compound, space group, method, remark, formation energy [eV/atom]
MgZn3S3Te, "P3m1, #156", MS-B86bl, doubtful: it includes the strain energy of another functional's geometry, -0.8